{"formula": "Mg4SnGeSi2O12", "sg": "P1", "xc": "SevenNet-l3i5 (machine-learned potential)", "remark": "doubtful: the cell and its end members may not have kept one structure", "energy of mixing ΔE_mix (reference states: Mg2GeSiO6 and Mg2SnSiO6, both in space group Cc) [meV/atom]": 0.238}